Simulation summary

[r2SCAN+rVV10] SnIn2Se4 [R-3m], R-3m chemical order, 20% hetero-pairs: E_f = -0.58 eV atom⁻¹
[SevenNet-l3i5 (machine-learned potential)] La2MnIr4As3 [P-4m2] (remark: not the ground state): E_f = -0.73 eV atom⁻¹
[PET-OMat-S (machine-learned potential)] K2ThCu2S4 [C2/m]: E_f = -1.24 eV atom⁻¹
[mBEEF] Hf4CdGaN2 [P-6m2]: E_f = -1.09 eV atom⁻¹